- amorphous InGaZnO4 of low density (4.75 g/cm³), Zn atom (bonded to 4 O; 3.58 Å from the defect) (the lower in coupling of 2 such) at interstitial H (charge -1; as H on metal; nearest metals Ga at 1.7 Å, In at 2.0 Å, In at 2.4 Å, In at 3.2 Å and Ga at 3.4 Å): LAK on r²SCAN geometries (remark: such values missed their lab check; a learned potential made the glass; usually not the lowest form at this charge) nuclear quadrupole coupling constant C_Q of ⁶⁷Zn 17.7 MHz